Computed values

crystal; space group; system; experiment; functional; result
rhombohedral GaP; R-3m; -; GaP (F-43m): density = 4.1297 g/cm³ (single crystal, 300 K); DFT (PBE); "unit cell dimension a 3.884 Å; unit cell dimension c 19.30 Å; mass density 3.978 g cm⁻³; ⟨d_NN⟩ 2.310 Å"
rhombohedral MgZn4O5; R-3m; +1.12% shear strain between [0001] and [11-20]; Zn0.8Mg0.2O (alloy, wurtzite, P63mc): optical gap = 3.75 eV (film, 300 K, nominal composition, Mg fraction 0.1725 by EDX, Tauc plot of absorption); r2SCAN meta-GGA; calculated energy gap 1.81 eV
orthorhombic TiV2NbO8; Pmmm; -0.8% uniaxial strain along [100]; -; DFT (PBE); volume 10.7 Å³ per atom
rhombohedral InGaAl2O6; R3; -1% biaxial strain in the (10-10) plane; -; MACE-MPA-0 (machine-learned potential); volume 9.9 Å³ per atom